Calculated properties

r2SCAN+rVV10 gives the reaction Hf(NMe2)4 → Hf(NMe2)3* + NMe2* (Hf(NMe2)4 = tetrakis(dimethylamido)hafnium) on clean CoSi<sub>2</sub>(111) surface with Si-Co-Si trilayer termination (surface cell area 1.10 nm²) (remark: crowded by its periodic images) a Hf-N distance at the transition state (a bond that the reaction breaks) of 3.28 Å and a lower bound on the transition state's imaginary frequency of 149 cm-1.
r2SCAN+rVV10 predicts that the reaction Hf(NEtMe)4 → Hf(NEtMe)3* + NEtMe* (Hf(NEtMe)4 = tetrakis(ethylmethylamido)hafnium) on Cu (111), bare (surface cell area 1.48 nm²) has a Hf-N distance at the transition state (a bond that the reaction breaks) of 2.99 Å and a lower bound on the transition state's imaginary frequency of 138 cm-1.